DFT results

crystal, case, theory, remark, result
"freestanding Hf0.5Zr0.5O2 membrane with (111) faces and 5 cation layers, derived from the centrosymmetric Pbcn polymorph", "indexing cell 4.9 × 5.7 × 5.2 Å, alternate-plane Hf/Zr order, substitution per face: 2 × (2 F for one O) per 48 Å²", one-shot HSE06 on r2SCAN+rVV10 orbitals and geometries, not checked against measurements, "γ_surf (mean of both faces, relative to the crystal and free HF and H2O at 0 K) -0.27 J m⁻²; E_rel w.r.t. bulk monoclinic P21/c, HF(g) and H2O(g) at 0 K 1.4 meV per cation; parent-crystal ΔE vs. bulk monoclinic (P21/c) 82.2 meV per cation"
isolated slab with 8 metal-atom layers built from bulk antipolar Pbca ZrO2 in the (210) orientation, "top and bottom surfaces each with 3 H2O added per 74 Å², Miller indices of the 10.1 × 5.3 × 5.1 Å cell", r2SCAN+rVV10, this method missed its lab check, "γ_surf (mean of both faces, relative to the crystal and free H2O at 0 K) 0.63 J m⁻²; binding energy per adsorbed H2O relative to the pristine film (negative for favorable binding) -1.914 eV"